crystal	space group	case	method	remark	result	observed
alpha-quartz SiO2	P3221	-	PBE+D3(BJ)	doubtful: it includes the strain energy of another functional's geometry	formation energy -2.83 eV/atom	formation enthalpy = -910.6 kJ/mol (low-quartz, 298 K)
ZrFe6Si3Ge3	P3m1	-	DFT-PBEsol	not the ground state	net magnetization 0.58 μB/atom	-
Ti2Se3Te	P3m1	-	LDA (VWN)	-	D(E) averaged from about 0.4 eV below to about 0.4 eV above EF 0.646 states/eV per atom	-
HgS	-	(110) film, about 12 Å thick, with Se for the outermost S	DFT-PBEsol	-	calculated minimum direct band gap 0.280 eV	-
RuCoSi2	P21	(001) surface, 4.6 Å film	DFT-PBEsol	-	work function Φ 4.66 eV	-
Fe2CoAl (110)	P4/mmm	film thickness 3.9 Å	DFT-PBEsol	-	γ_surf 2.29 J m⁻²	-
ScAlAs2 (11-20)	R-3m	film thickness 7.6 Å	DFT-PBE	-	IP 4.28 eV	-
RuC2 (100)	Pmmn	film thickness 6.4 Å	DFT-PBEsol	-	γ_surf 3.33 J m⁻²	-